Computed values

ordered SnGe1.5Si0.5N4 (Imm2, orthorhombic), neutral tin vacancy (V_Sn), 28-atom supercell | rVV10 | calculated gap between filled and empty levels: 0.000 eV
ZrTi3Te8, As substituting for Te (next to 3 Ti) in a sheet, 1 in 24 | PBEsol | calculated gap between filled and empty levels: 0.000 eV